Within ωB97M-V/SMD//B3LYP-D4, the reaction intermediate for oxidation of the Zn-Te bond in Zn(OH)(H2O)2-TeH (ZnTe cluster) by aqueous H2O2 (3 further explicit waters, etchant at 1 mol/L, multistep oxidation; at this point: with the bond whole and a new group other than water on the metal) is found to have a Zn-Te WBO (bond to leaving group) of 0.44, an IAO charge on the central Zn atom of 1.42 e and an IAO charge on the leaving Te of -0.63 e.